[PBEsol] Ca6Ta7N14 (R-3), (3-1-24) surface: WF = 2.33 eV
[an index that was given by hand] HfGeS3 (Pnma), gap: HSE06, wavelength: 193, period: 100, width: 30, height: 150 (remark: with an index that was given by hand): 193 nm extinction ratio as a wire-grid polarizer = 45.0 dB, wire-grid transmission for the passed polarisation at 193 nm = 28 %, refractive index n of the film at 193 nm = 2.15, extinction coefficient k of the film at 193 nm = 1.16
[r2SCAN+rVV10] GaAg₂Rb₂CsSeS₃ (P2₁/c): V/N = 31.2 Å^3/atom
[rev-vdW-DF2] PdRb₆Ge₂S₈ (C2/m): density = 3.32 g/cm3, E_compound − E_competing phases = 13 meV/atom
[r2SCAN] Ga₆Cu₆Mg (Immm), (110) surface: surface energy = 1.05 J/m2
[HSE06] KNa4Ca4(AsO4)4F (I4/m): computed E_gap = 5.61 eV
[r2SCAN+rVV10] Ge₄Te₃S (C2/m): V/N = 26.8 Å^3/atom
[HSE06] Ba₂GeO₄ (P2₁/c), temperature: 300: κL along the highest-κL direction (BTE, HSE06, 300 K) = 1.28 W/(m K), κL,avg (300 K, isotopically pure, BTE, HSE06) = 1.03 W/(m K), 4ph share of the total scattering rate of heat-carrying phonons at room temperature (HSE06 phonon BTE) = 16.1 %, κ-weighted median phonon MFP (HSE06, BTE, 300 K) = 9.0 nm, lattice thermal conductivity along the a axis at room temperature from the Boltzmann transport equation with HSE06 = 0.94 W/(m K), b-axis lattice thermal conductivity at room temperature (HSE06, phonon BTE) = 1.28 W/(m K)
[r2SCAN+U] Sr2CrVO6 (Fm-3m): V/N = 11.3 Å^3/atom
[HSE06] TiPo₂O₆ (Pbcn): ΔEf = -1.67 eV per atom
[G₀W₀@r2SCAN] VAuO₃ (Pm3̄m): excited-electron lifetime at 2 eV from one-shot GW = 3.3 fs, electron IMFP at 2 eV (G0W0) = 0.8 nm, electron IMFP at 5 eV (G0W0) = 0.5 nm, τh at 2 eV (G₀W₀) = 0.9 fs, inelastic mean free path (IMFP) of 2 eV holes from G₀W₀ = 0.2 nm
[HSE06 with spin-orbit coupling where it matters, at 300 K] In₃AsS₃ (Cm): electron density-of-states effective mass (HSE06) = 0.16 m_e
[HSE06] AgI-IV: computed Eg^dir = 2.33 eV; vs experiment: AgI (wurtzite, P63mc): band gap = 2.8 eV (300 K)
[r2SCAN] Ca2Al2O5 (Ima2), (310) surface (remark: may be polar): surface energy = 1.64 J/m2
[r2SCAN] PtAs₂ (Pa3̄), (210) surface (remark: may be polar): surface energy = 1.52 J/m2
[r2SCAN+rVV10] Au₆Ge₅S₉ (P222₁): ΔEf = -0.18 eV per atom
[r2SCAN+rVV10] CaBi2O4 (P42/mbc): density = 6.55 g/cm3, cohesive energy (E_coh) = 4.54 eV per atom
[r2SCAN] MgHfB₂O₆ (R3̄), temperature: 300: c-axis lattice thermal conductivity at room temperature from the Boltzmann transport equation with r2SCAN = 7.96 W/(m K)
[perturbation theory (r2SCAN)] Au3TaTe4 (P-43m), temperature: 600, bands: hse06, carriers: holes, doping: 19: high-frequency dielectric constant used as input to AMSET = 9.6
[r2SCAN] LiMnIr6 (Pmmm), (010) surface: surface energy = 1.97 J/m2
[r2SCAN] CdAg₂GeTe₃Se (Cm): λ (r2SCAN, 0.1 holes/atom) = 0.33, logarithmic average phonon frequency ω_log at 0.1 holes per atom in r2SCAN = 5.7 meV, anisotropic Tc at a doping of 0.1 holes per atom (r2SCAN) = 0.0 K, superconducting critical temperature Tc at a hole concentration of 0.1 per atom in r2SCAN = 0.0 K
[r2SCAN+rVV10] BaGe₂PN₅ (P2₁2₁2₁): bulk modulus = 146 GPa
[r2SCAN+U] TiLaSbO₆ (P6₃22): density = 5.46 g/cm3, E_compound − E_competing phases = 7 meV/atom
[HSE06] OsKO₃ (R3̄): computed Eg^dir = 2.21 eV